Sr-Ir-Pt-In compound Sr2IrPtIn4 (Amm2, orthorhombic) by r2SCAN → wavelength (dip in reflectance) 540 nm, reflectance (dip in reflectance) 45 %
YFe4Sb2 (yttrium iron antimonide) (P42/mnm, tetragonal) by r2SCAN → mean Bader charge (Y) 1.63 e, mean Bader charge (Fe) 0.12 e, mean Bader charge (Sb) -1.06 e